DFT results

According to r²SCAN+rVV10, Nb adatom on free-standing O-doped 1H-WSe2 monolayer (one upper-face Se replaced by O) (adsorption minimum, atom coming from beneath the sheet) (remark: this method missed its lab check) has a height above the sheet's mid-plane of -3.18 Å. At the r²SCAN+rVV10 level, Zr adatom on free-standing O-doped 1H-WS2 monolayer (one upper-face S replaced by O) (adsorption minimum, atom coming from beneath the sheet) (remark: this method missed its lab check) shows a height above the sheet's mid-plane of -3.23 Å. According to r²SCAN+rVV10, Cs adatom on free-standing O-doped 1H-WSe2 monolayer (one upper-face Se replaced by O) (at the top of the penetration barrier) has a height above the sheet's mid-plane of -0.36 Å, a Bader charge of Cs of 0.61 e, a Hirshfeld moment of Cs of 0.06 μB, a net spin moment of 1 μB, a shortest Cs-O distance of 2.43 Å and a shortest Cs-W distance of 2.52 Å. According to r²SCAN+rVV10, one Sc adatom on free-standing monolayer h-BN with a Stone-Wales defect (relaxed adsorption geometry, approach from above) (remark: this method missed its lab check) has a height above the sheet's mid-plane of 0.87 Å. At the r²SCAN+rVV10 level, Pb single atom + V_Te(top) in free-standing 1H-MoTe2 monolayer (relaxed adsorption geometry, approach from above) (remark: this method missed its lab check) shows a height above the sheet's mid-plane of 2.34 Å. According to r²SCAN+rVV10, single Re atom on freestanding 1H-WS2 monolayer with two adjacent S vacancies in the top S layer (adsorption minimum, atom coming from beneath the sheet) (remark: this method missed its lab check) has a height above the sheet's mid-plane of -1.45 Å. According to rev-vdW-DF2, one Sr atom on free-standing monolayer 1H-TaS2 with O in place of one S of the upper face (where it lands from below) (remark: the same calculation in r2SCAN+rVV10 missed its lab check) has a height above the sheet's mid-plane of -3.42 Å. According to r²SCAN+rVV10, a single Pt atom on free-standing 1L 1H-MoS2 with one S vacancy in the upper face at ε = +4% (biaxial tension) (relaxed adsorption geometry, approach from above) (remark: this method missed its lab check) has a height above the sheet's mid-plane of 1.68 Å. According to r²SCAN+rVV10, one Si atom on a free-standing h-BN sheet, one layer thick, with a 21.8° tilt boundary of pentagonal and heptagonal rings containing B–B bonds (where it lands from below, the relaxed defect's two sides differing and one being called the upper) has a height above the sheet's mid-plane of -1.64 Å, a Bader charge of Si of 0.81 e, a magnetic moment in the PAW sphere of Si of 0.00 μB, a shortest distance from the guest Si to the sheet's N of 2.07 Å, a shortest distance from the guest Si to the sheet's B of 2.19 Å and a largest displacement of an atom of the sheet of 0.33 Å. At the r²SCAN+rVV10 level, one Ne atom on free-standing monolayer 1H-MoSe2 with one Se vacancy in the upper face (in its physisorption well on the upper side) shows a height above the sheet's mid-plane of 3.76 Å, a lateral distance from the defect's centre of 0.03 Å, a Bader charge of Ne of -0.02 e, a shortest distance from the guest Ne to the sheet's Se of 3.75 Å, a largest displacement of an atom of the sheet of 0.00 Å and a net spin moment of 0.00 μB. At the r²SCAN+rVV10 level, single Pb atom on freestanding 1H-WSe2 monolayer with two adjacent Se vacancies in the top Se layer (adsorption minimum, atom coming from beneath the sheet) (remark: this method missed its lab check) shows a height above the sheet's mid-plane of -3.99 Å. At the r²SCAN+rVV10 level, Cd adatom on a free-standing 1T-HfSe2 monolayer containing a single top-layer Se vacancy (at the top of the penetration barrier) shows a height above the sheet's mid-plane of -1.62 Å, a Bader charge of Cd of 0.05 e, a shortest Cd-Se distance of 2.51 Å, a shortest Cd-Hf distance of 2.86 Å and a deformation energy of the sheet of 2.28 eV.